Q: What does r²SCAN give for high-temperature cubic rubidium perchlorate?
A: The distance to the next valence band is 0.00 eV.